Computed values

According to B3LYP-D4/C-PCM with no outer waters, [Zn(C3H3NS)(H2O)5]2+ (solvent: water) (octahedral, singlet, ligand bound by 1 ring N; ligand, in any protonation state: thiazole) has a bond length from Zn to the ligand's ring N of 2.087 Å and a bond length from Zn to water of 2.151 Å.
At the B3LYP-D4/C-PCM with no outer waters level, aqueous [Zn(C3H4N2)2(H2O)4]²⁺ (octahedral, singlet, ligand bound by 2 ring N, protonated at ring N ×2; ligand, in any protonation state: imidazole) shows a bond length from Zn to the ligand's ring N of 2.072 Å, a shortest bond length from Zn to water of 2.188 Å and a longest bond length from Zn to water of 2.216 Å.
According to B3LYP-D4/C-PCM with no outer waters, [Zn(C2H3N3)2(H2O)4]2+ (solvent: water) (octahedral, singlet, ligand bound by 2 ring N, protonated at ring N ×2; ligand, in any protonation state: 1,2,4-triazole) has a bond length from Zn to the ligand's ring N of 2.110 Å and a bond length from Zn to water of 2.170 Å.
According to B3LYP-D4/C-PCM with no outer waters, aqueous [Zn(CHN4)(H2O)5]⁺ (octahedral, singlet, ligand bound by 1 ring N; ligand, in any protonation state: tetrazolate) has a bond length from Zn to the ligand's ring N of 2.064 Å, a shortest bond length from Zn to water of 2.135 Å and a longest bond length from Zn to water of 2.179 Å.